InGaZnO$_{4}$ quenched into the amorphous state at 270 K ps⁻¹, O atom (bonded to 2 In and 1 Ga; 2.26 Å from the defect) at an O vacancy holding two H (charge +2; as one H on metal and a hydroxyl; the missing O was bonded to 1 In, 1 Ga and 2 Zn; nearest metals Ga at 1.8 Å, In at 2.1 Å, Zn at 2.4 Å, Zn at 2.5 Å and In at 3.5 Å) | DFT-r2SCAN (remark: not checked against measurements; a learned potential made the glass; without the cell's charged background, about 0.2 eV higher per unit of positive charge; with the core hole its sign may differ) | O 1s binding energy shift in the initial-state approximation, relative to the O mean in the pristine film: 0.06 eV | initial-state ΔBE(O 1s) vs. the same atom without the defect: 0.16 eV